According to DFT-r2SCAN, In4Al2NAs5 [Pm, #6] has an average distance d_avg from As to the 4 nearest atoms of 2.556 Å.
According to DFT-r2SCAN, In5N2PSbAs [Cm, #8] has an average distance d_avg from As to the 4 nearest atoms of 2.607 Å and an average distance d_avg from Sb to the 4 nearest atoms of 2.774 Å.
At the DFT-r2SCAN level, Mn2As7P [P1] shows an average distance d_avg from As to the 4 nearest atoms of 2.425 Å.
According to DFT-HSE06, Ga5Al3Sb2As6 [Amm2, #38] has an average distance d_avg from As to the 4 nearest atoms of 2.478 Å.
At the DFT-r2SCAN level, Be2Ge2PBiAs2 [C2, #5] shows an average distance d_avg from As to the 4 nearest atoms of 2.374 Å and an average distance d_avg from Bi to the 4 nearest atoms of 2.582 Å.
According to DFT-HSE06, Ba3As2P4N8O6 [P-1, #2] has an average distance d_avg from As to the 4 nearest atoms of 1.755 Å.
According to DFT-r2SCAN, Cd2GeSiAs3P [P1, #1] has an average distance d_avg from As to the 4 nearest atoms of 2.524 Å.
According to DFT-r2SCAN, In3Ga3Sb2As4 [Cm, #8] has an average distance d_avg from As to the 4 nearest atoms of 2.565 Å.
At the DFT-r2SCAN level, In3As2N [Cmc21] shows an average distance d_avg from As to the 4 nearest atoms of 2.641 Å.
At the DFT-HSE06 level, Cs4Mg2Cd2AsP3 [Fmm2, #42] shows an average distance d_avg from As to the 4 nearest atoms of 2.766 Å.
According to DFT-HSE06, Zn3In3As2PTe3 [Cm] has an average distance d_avg from As to the 4 nearest atoms of 2.589 Å and an average distance d_avg from P to the 4 nearest atoms of 2.513 Å.
At the DFT-HSE06 level, In2GaAlAs4 [Cm] shows an average distance d_avg from As to the 4 nearest atoms of 2.553 Å.
At the DFT-r2SCAN level, MgSbAs [Pna21, #33] shows an average distance d_avg from As to the 4 nearest atoms of 2.636 Å.
At the DFT-PBEsol level, MgCdGe2Bi2As2 [C2, #5] shows an average distance d_avg from As to the 4 nearest atoms of 2.559 Å and an average distance d_avg from Bi to the 4 nearest atoms of 2.792 Å.
At the DFT-r2SCAN level, Zn2Si2Sb3As [C2, #5] shows an average distance d_avg from As to the 4 nearest atoms of 2.435 Å and an average distance d_avg from Sb to the 4 nearest atoms of 2.607 Å.
At the DFT-r2SCAN level, ordered CdAs0.25P1.75 [P2, #3] shows an average distance d_avg from As to the 4 nearest atoms of 2.522 Å and an average distance d_avg from P to the 4 nearest atoms of 2.427 Å.
At the DFT-r2SCAN level, zircon-type LuAsO4 (remark: doubtful: two programs disagree under PBEsol) shows an average distance d_avg from As to the 4 nearest atoms of 1.695 Å.
According to DFT-r2SCAN, In3GaAsPSb2 [Cm] has an average distance d_avg from As to the 4 nearest atoms of 2.668 Å and an average distance d_avg from P to the 4 nearest atoms of 2.560 Å.
At the DFT-HSE06 level, B4As3P [Cm, #8] shows an average distance d_avg from As to the 4 nearest atoms of 2.055 Å and an average distance d_avg from P to the 4 nearest atoms of 1.993 Å.
At the DFT-r2SCAN level, ordered AlSb0.75As0.25 [P21, #4] shows an average distance d_avg from As to the 4 nearest atoms of 2.536 Å and an average distance d_avg from Sb to the 4 nearest atoms of 2.690 Å.
At the DFT-r2SCAN level, In3Al3AsN4Sb [Cm, #8] shows an average distance d_avg from As to the 4 nearest atoms of 2.611 Å and an average distance d_avg from N to the 4 nearest atoms of 2.057 Å.
According to DFT-PBEsol, Ir4Sb3AsTe4 [Cm] has an average distance d_avg from As to the 4 nearest atoms of 2.588 Å and an average distance d_avg from Sb to the 4 nearest atoms of 2.672 Å.
According to DFT-r2SCAN, In5P2AsNSb [Cm] has an average distance d_avg from As to the 4 nearest atoms of 2.636 Å and an average distance d_avg from N to the 4 nearest atoms of 2.261 Å.